DFT-PBEsol run on trigonal LaHfSbO6 (#149), +1% biaxial strain in the (11-20) plane finished: threshold energy for strong absorption (10 per micrometer) = 4.215 eV, R at 589 nm = 13.18 %, RI at 589 nm = 2.140, extinction coefficient k at 589 nm = 0.000, RI at 193 nm = 2.685, extinction coefficient k at 193 nm = 0.737
MS1 run on trigonal B3NAs2 (#156) finished: average DOS within approximately ±0.4 eV of the Fermi level = 0.016 states/eV per atom
PET-OMat-S (machine-learned potential) run on orthorhombic TaTiIr10 (#47), -1% biaxial strain in the (001) plane finished: strain energy = 4.805 meV atom⁻¹, average in-plane stress (σxx + σyy)/2 (tensile > 0) = -5.279 GPa
DFT-HSE06 run on orthorhombic copper zinc silicon selenide, +2% biaxial strain in the (010) plane finished: atomic volume = 22.0 Å3/atom
WC run on tetragonal TiMoRu2 (#123) finished: average band velocity magnitude at EF = 4.336 10⁵ m/s
DFT-r2SCAN run on orthorhombic Pb2GeMgTe4 (#65) finished: largest Pb–ligand distance in the first coordination shell = 3.153 Å
HSEsol run on W3MoSe6Te2 (Pmm2) finished: calculated smallest valence-to-conduction band gap at the same k-point = 1.208 eV
PET-OMat-S (machine-learned potential) run on RuIrCo (P3m1) finished: bulk modulus B = 244 GPa
DFT (LDA) run on orthorhombic RhC4N2H4Br2 (#65) finished: average DOS within approximately ±0.4 eV of the Fermi level = 0.219 states/eV per atom, maximum site-projected spin moment = 0.000 Bohr magnetons
r2SCAN+rVV10 run on monoclinic C3H3BrN2O3 (#11), at 2 GPa finished: atomic volume = 10.3 Å3/atom
SOGGA run on Mo2Ta2S5Te3 (P3m1) (remark: doubtful) finished: net magnetization = 0.03 Bohr magnetons per atom
r2SCAN+D3(BJ) run on V2Se5 (Pmmn) finished: mh* (harmonic average over directions) = 0.771 m_e